DFT results

## GaCuPdBa [R3m, rhombohedral]
r2SCAN results
formation energy: -0.48 eV/atom

## MgHgZn2Se4 [R3m]
PET-OMat-S (machine-learned potential) results
formation energy: -0.69 eV/atom

## Ni2TaSi2 [I4/mmm, tetragonal]
mBEEF results
formation energy: -0.46 eV/atom

## Co6MgP4 [P-6m2, hexagonal]
r2SCAN results
formation energy: -0.55 eV/atom

## Fr2AsIBr4 [I4mm, tetragonal]
r2SCAN+SOC results
formation energy: -1.34 eV/atom

## SnCSi6 [Pmm2]
RPA@r2SCAN results
formation energy: 0.25 eV/atom

## Hg3CdTeSSe2 [Amm2, orthorhombic]
PBEsol results
formation energy: -0.24 eV/atom

## ScLaPS [R3m, rhombohedral]
HSE06 results
remark: doubtful: it includes the strain energy of another functional's geometry
formation energy: -1.99 eV/atom

## LiAgTaNbO6 [R3]
MACE-MPA-0+D3(BJ) (machine-learned potential) results
formation energy: -2.41 eV/atom

## NbNi4 [I4/m]
PET-OMat-S (machine-learned potential) results
formation energy: -0.20 eV/atom

## Mg7S5SeTe [R3m, rhombohedral]
HSE06 results
remark: doubtful: it includes the strain energy of another functional's geometry
formation energy: -1.43 eV/atom

## TiGa2In2N5 [R3m, rhombohedral]
r2SCAN results
formation energy: -0.49 eV/atom